Simulation summary

aluminum monotelluride (space group P63/mmc, No. 194) by HSE06 with spin-orbit coupling -> excess of the least direct gap over the band gap by HSE06 with spin-orbit coupling 1.01 eV, narrowing of HSE06's band gap by spin-orbit coupling 0.09 eV
(102) Ba4Bi5As2 surface (space group P2/m, No. 10) by r2SCAN+rVV10 -> surface energy 0.42 J/m²
BiIn2SbS6 (space group Pmn21, No. 31) by r2SCAN+rVV10 -> net moment 0.00 μB per atom
magnesium ferrite (space group P2/c, No. 13) by DFT (r2SCAN) -> largest atomic moment 3.79 μB, magnetisation 0.00 T, lead of parallel spins over the best other order -322 meV per magnetic atom [experiment: MgFe2O4 (spinel, Fd-3m): ordered moment = 2.48 μB (for Fe, Fe3+ on octahedral B site, 14 mol% Mg on A sites, neutron diffraction), saturation magnetisation = 0.138 T (298 K)]
CuV2O6 (space group P21/c) by hybrid DFT (HSE06) -> volume 13.4 Å³ per atom
(011) Ag5Au2In5(SO4)12 surface (space group P2/m, No. 10) by DFT (r2SCAN) (remark: perhaps lowered by a distortion) -> surface energy 0.37 J/m²
BaHfN2 (space group P4/nmm, No. 129) by r2SCANh -> net moment 0.00 μB per atom
Ti2Bi2N (space group P-3m1) by DFT (r2SCAN) -> shear modulus 25 GPa, Young's modulus 64 GPa
LiCaLuMg3N4 (space group P21/m, No. 11) by DFT (r2SCAN) -> computed band gap 2.52 eV
TlZn8Co15S32 (space group R-3m, No. 166) by DFT (r2SCAN) -> energy of formation -0.61 eV per atom
YbCu15ZnGa15Te32 (space group P1, No. 1) by HSEsol -> energy of formation -0.43 eV per atom
beryllium phosphate (space group Fdd2, No. 43), Au interstitial (Au_{i}) by r2SCAN, against HSE06's band edges -> defect's donor level, below the conduction-band bottom 3.37 eV, defect's acceptor level, above the valence-band top 5.03 eV, defect's deepest level, from the nearer band edge 3.37 eV